Calculated properties

With PBEsol, we obtain for the (001) surface of Pd2Au in Cmcm (7.9 Å film) a work function φ of 5.4 eV.

Calculations on RbCuBr3 (010) in #60 (6.1 Å thin film) with LDA (remark: not the ground state; doubtful) yield a work function φ of 5.1 eV.

With PBE, we obtain for EuGe2-type calcium disilicide (11-20) (11.6 Å thin film) a work function φ of 4.2 eV.

As measured, Ag (phase not stated) has a work function of 4.26 eV (polycrystal, not well substantiated, photoelectric). With PBEsol, we obtain for hcp elemental silver (0001) (16.4 Å thin film) (remark: doubtful: the k-mesh, or the interpolation on it, may be too coarse) a work function φ of 4.7 eV.

Calculations on a (100)-oriented film of ScInN2 (slab thickness ca. 10 Å, Miller indices {110} referred to the underlying cubic lattice) with PBE (remark: doubtful) yield a work function φ of 3.7 eV.

Calculations on NbSi3C4 (11-20) in #160 (7.8 Å thin film) with PBEsol yield a work function φ of 4.4 eV.

With r2SCAN, we obtain for the (11-20) surface of HfSe in P-6m2 (5.2 Å film) a work function φ of 3.6 eV.

Experimentally, NiSi (Pnma) has a work function of 4.82 eV. Calculations on a (010) slab of nickel monosilicide (NiSi) in #59 (13.1 Å thin film) with PBEsol yield a work function φ of 4.9 eV.

Calculations on HfMoSi (001) in #62 (12.3 Å thin film) with PBE yield a work function φ of 4.3 eV.

Experimentally, YB4 (phase not stated) has a work function of 3.45 eV (1890 K, effective work function, approximate, thermionic emission). With r2SCAN, we obtain for the (100) surface of YB4 in P4/mbm (14.0 Å film) a work function φ of 3.8 eV.

With PBE, we obtain for the (11-20) surface of RhCo in P-6m2 (6.6 Å film) a work function φ of 4.4 eV.

With PBE+D3(BJ), we obtain for a 2D sheet of Hg2PI in #160 (number of layers: 3) (remark: doubtful) a work function φ of 3.6 eV.